DFT results

crystal & space group & system & experiment & functional & remark & result \\
\hline
Ti$_{4}$AsInN$_{2}$ & P$\bar{6}$m2, hexagonal & - & - & r2SCAN+SOC & - & density of states N(E) averaged over approximately E$_{F}$ ± 0.2 eV 0.475 states/eV per atom \\
La$_{2}$RuSe & P4/mmm, tetragonal & - & - & DFT-PBEsol & - & formation energy from the elements -0.91 eV/atom \\
AgPbSeF & P4/nmm, tetragonal & (001) in-plane biaxial strain of -1.5% & - & r2SCAN+rVV10+SOC & - & ΔE vs. the undeformed cell 2.559 meV atom⁻¹; mean in-plane stress σ$_{∥}$ (positive = tensile) -1.405 GPa \\
L10 CrPt & P4/mmm & - & - & MACE-MPA-0 (machine-learned potential) & - & atomic volume 14.4 Å³/atom \\
Be$_{6}$S$_{5}$O & P31m, trigonal & - & - & DFT-PBEsol & - & atomic volume 12.7 Å³/atom \\
BaPtAu$_{4}$ & Cmmm, orthorhombic & at 4 gigapascals & - & DFT-r2SCAN & - & distance from gold to the furthest atom in its first coordination sphere 3.353 Å; ΔV/V -3.467 % \\
MgZnSSe & Pmm2, orthorhombic & - & - & DFT (LDA) & - & formation energy from the elements -1.05 eV/atom \\
NbPt4 & I4/m & - & - & DFT-HSE06 & - & bulk modulus B$_{0}$ 273 GPa \\
AuInSe$_{2}$ & R3m, rhombohedral & fixed TlInSe$_{2}$ cell & - & vdW-DF-cx & - & density of states N(E) averaged over approximately E$_{F}$ ± 0.2 eV 0.350 states/eV per atom; average band velocity magnitude at E$_{F}$ 3.212 10⁵ m/s \\
Y$_{2}$VAsO$_{8}$ & I$\bar{4}$m2, tetragonal & - & - & DFT-r2SCAN & doubtful & orientationally averaged effective hole mass (harmonic average) 3.796 m_0 \\
ordered ZnSe$_{0.5}$Te$_{0.5}$ & R3m, rhombohedral & - & ZnSe0.5Te0.5 (alloy, F-43m): band gap 2.12 eV & DFT (LDA) & - & theoretical E$_{g}$ (direct) 0.335 eV \\
TiWGeSi$_{3}$ & C2, monoclinic & - & - & DFT-PBEsol & - & formation energy from the elements -0.44 eV/atom \\